## periclase (magnesium oxide), gallium-for-magnesium substitution paired with a sodium-for-magnesium substitution (Ga_{Mg}–Na_{Mg}), -1 charge state, S = 1/2, near-C2v symmetry
DD-PBE0 on HSE06 geometries results
remark: this charge is never the stable one
summed spin population Σρ(Ga): 0.41 electrons
summed spin population Σρ(Mg): 0.08 electrons
summed spin population Σρ(Na): 0.00 electrons
summed spin population Σρ(O): 0.51 electrons